{"compound": "F-terminated amorphous HfO2 (6.7 F nm⁻²)", "system": "intact adsorbed NF3, coverage 0.84 per nm²", "method": "r2SCAN on r2SCAN+rVV10 geometries", "remark": "one small patch, and a learned potential made the glass; the surface is metastable, as it has a lower form; at best metastable, as a reacted form is lower", "adsorption-induced vacuum level shift ΔE_vac (relative to the surface without adsorbate) [eV]": -0.15}